{"compound": "Nb5Sb", "space_group": "Cmmm, orthorhombic", "system": "121Sb nuclear gamma resonance (NGR) spectrum", "method": "r2SCAN", "δIS (Sb, rel. to InSb) [mm/s]": 2.74, "nuclear quadrupole coupling constant of antimony [mm/s]": -1.14, "principal EFG component Vzz at the Sb site [×10²¹ V/m²]": 2.61, "asymmetry parameter of the electric field gradient at Sb": 0.46}
{"compound": "Ac6CmO12", "space_group": "R-3, rhombohedral", "method": "r2SCAN", "formation energy from the elements [eV atom⁻¹]": -3.35}
{"compound": "CoPdSi", "space_group": "P4/nmm, tetragonal", "method": "r2SCAN", "net spin moment [Bohr magnetons per atom]": 0.10}
{"compound": "Tl2PbCrCl6", "space_group": "P-1", "method": "r2SCAN+U+rVV10 shifted to the HSE06 gap", "absorption threshold for vertical transitions at α = 1 μm⁻¹ [eV]": 2.95, "theoretical energy difference ΔE (absorption onset minus band gap) [eV]": 0.19, "absorption threshold for vertical transitions at α = 10 μm⁻¹ [eV]": 4.35, "direct contribution to the absorption coefficient at 589 nm [per μm]": 0.00, "η_max of an ideal 0.5 μm thick solar cell (direct transitions only) [%]": 1.9}
{"compound": "FeClO2", "space_group": "P2/c, monoclinic", "method": "r2SCAN+U", "electron effective mass m* [m_0]": 2.40}
{"compound": "Cs2CuScCl6", "space_group": "Fm-3m, cubic", "method": "r2SCAN+rVV10", "density-of-states mass of conduction electrons [m_0]": 20, "effective density of states for electrons at T = 300 K [cm^-3]": 2.3e+21, "splitting between the lowest and second-lowest conduction bands [eV]": 0.00, "effective mass of holes [m_0]": 2.6, "valence-band density-of-states effective mass [m_0]": 14, "effective valence band density of states (300 K) [cm^-3]": 1.3e+21}
{"compound": "CsMgGaF6", "space_group": "Imma", "method": "HSE06", "theoretical energy gap [eV]": 8.18}
{"compound": "Ba4CuInS6", "space_group": "P21/c, monoclinic", "method": "r2SCAN+rVV10", "C11 [GPa]": 57.1, "C12 [GPa]": 27.6, "C13 [GPa]": 21.7, "C22 [GPa]": 64.8, "C23 [GPa]": 28.6, "C33 [GPa]": 79.6}
{"compound": "Rb3WF8", "space_group": "Cmc21, orthorhombic", "method": "r2SCAN+U", "shortest W–F bond length [Å]": 1.95, "shortest Rb–F bond length [Å]": 2.79}
{"compound": "V2Pd3", "space_group": "I4/mmm", "method": "r2SCAN", "R(450 nm) [%]": 58, "R(550 nm) [%]": 59, "R(633 nm) [%]": 60, "R(650 nm) [%]": 60}
{"compound": "NaTbSnCl6", "space_group": "P-31c, trigonal", "method": "r2SCAN+rVV10", "electron effective mass in the ab plane [m_0]": 1.6, "me*[001] [m_0]": 0.90}
{"compound": "Sc2Zn15Al2", "space_group": "R-3m, rhombohedral", "method": "r2SCAN", "R(450 nm) [%]": 68, "R(550 nm) [%]": 62, "R(633 nm) [%]": 61, "R(650 nm) [%]": 61}
{"compound": "RbK2Np3S8", "space_group": "Cm, monoclinic", "method": "r2SCAN+rVV10", "theoretical energy gap [eV]": 0.60}
{"compound": "SrCaZnSbAs", "space_group": "Cmc21, orthorhombic", "method": "r2SCAN+rVV10", "C11 [GPa]": 96.5, "C12 [GPa]": 29.6, "C13 [GPa]": 32.8, "C22 [GPa]": 72.0, "C23 [GPa]": 25.6, "C33 [GPa]": 76.0}
{"compound": "Ti6Zn5Al", "space_group": "Cmmm, orthorhombic", "method": "r2SCAN", "shortest Ti–Zn bond length [Å]": 2.69, "shortest Ti–Al bond length [Å]": 2.73}
{"compound": "BaPdPtAl5", "space_group": "Imm2, orthorhombic", "method": "r2SCAN", "average QTAIM atomic volume of Ba [Å³]": 25.8, "average QTAIM atomic volume of Pd [Å³]": 34.3, "average QTAIM atomic volume of Pt [Å³]": 38.7, "average QTAIM atomic volume of Al [Å³]": 12.1}
{"compound": "Y2ScZnN", "space_group": "P4/mmm, tetragonal", "method": "r2SCAN", "number of electrons in occupied 4d states per Y atom": 2.1, "barycentre of the filled part of the Y 4d band referenced to the Fermi energy [eV]": -1.81, "number of electrons in occupied 3d states per Sc atom": 1.7, "barycentre of the filled part of the Sc 3d band referenced to the Fermi energy [eV]": -1.89, "number of electrons in occupied 3d states per Zn atom": 9.9, "barycentre of the filled part of the Zn 3d band referenced to the Fermi energy [eV]": -6.62}
{"compound": "Na2NpCl5", "space_group": "Cmcm, orthorhombic", "method": "r2SCAN+rVV10", "effective valence band density of states (300 K) [cm^-3]": 1.5e+21, "energy separation to the next valence band of the same spin [eV]": 0.00, "E_VBM − E_VBM(opposite spin) [eV]": 2.38}
{"compound": "ordered Mg2.5Zn0.5Ga2", "space_group": "P4/mmm, tetragonal", "method": "r2SCAN", "principal EFG component Vzz at the Zn site [×10²¹ V/m²]": 1.09, "asymmetry parameter of the electric field gradient at Zn": 0.00, "size of the Zn NMR quadrupolar coupling CQ [MHz]": 3.22, "highest ν_NQR(Zn) [MHz]": 0.966}
{"compound": "La3Si2O", "space_group": "C2/c, monoclinic", "method": "r2SCAN", "interband ε2 at 3 eV": 11, "interband ε2 at 5 eV": 6.0}
{"compound": "CsRb2PaS4", "space_group": "C2/m, monoclinic", "method": "r2SCAN+rVV10", "hole effective mass at 3° from the c axis [m_0]": 1.2, "b-axis hole effective mass [m_0]": 1.7, "hole mass 3° off the bc-plane normal [m_0]": 16}
{"compound": "LaIrZnAl", "space_group": "R3m", "method": "r2SCAN", "shortest Ir–Al bond length [Å]": 2.52, "shortest Zn–Al bond length [Å]": 2.67, "shortest La–Ir bond length [Å]": 2.99}
{"compound": "K3EuF7", "space_group": "Cm, monoclinic", "method": "r2SCAN", "volume per atom [Å3/atom]": 18.7}
{"compound": "MnNi3", "space_group": "C2/m, monoclinic", "method": "r2SCAN", "principal EFG component Vzz at the Mn site [×10²¹ V/m²]": -0.76, "asymmetry parameter of the electric field gradient at Mn": 0.38, "size of the Mn NMR quadrupolar coupling CQ [MHz]": 6.05, "highest ν_NQR(Mn) [MHz]": 1.77}